| Crystal | Case | Method | Remark | Charge state stable throughout the band gap of amorphous InGa₃Zn₂O₈ [e] |
|---|---|---|---|---|
| Ti_Ga-H complex near the a-HfO₂/a-InGa₃Zn₂O₈ interface | 3.0 Å from interface 1 on the amorphous InGa₃Zn₂O₈ side | HISS | one site in one model; shallow levels aren't counted; includes a wider rearrangement of the stack | 2 |